PBEsol on r²SCAN+rVV10 geometries predicts that a free-standing (101) slab of tetragonal (P42/nmc) HfO2 with 3 cation layers (indexed on a 3.6 × 3.6 × 5.2 Å cell, in-plane lattice relaxed, with areas as cut, bare) (remark: not checked against measurements; the film left that phase as it relaxed, and what it became depends on the search) has a slab energy in excess of the bulk crystal divided by the total area of both surfaces of 0.961 J m⁻², a total energy relative to the bulk m-phase (P21/c) of 581.5 meV per cation and a vacuum-level difference ΔE_vac between the two sides (absolute value) of 0.00 eV.
LDA on r²SCAN+rVV10 geometries gives a free-standing (110) slab of tetragonal (P42/nmc) Hf0.5Zr0.5O2 with 4 cation layers (indexed on a 3.6 × 3.6 × 5.2 Å cell, Hf and Zr in alternate planes, with 2 × (O replaced by 2 F) on each face per 26 Å² cell) (remark: not checked against measurements; the film left that phase as it relaxed, and what it became depends on the search) a surface excess energy per unit area, averaged over the top and bottom surfaces and referenced to the crystal and free HF and H2O at 0 K of -1.642 J m⁻², a formation energy relative to bulk monoclinic P21/c and gas-phase HF and H2O at 0 K of -587.4 meV per cation and a vacuum-level difference ΔE_vac between the two sides (absolute value) of 0.00 eV.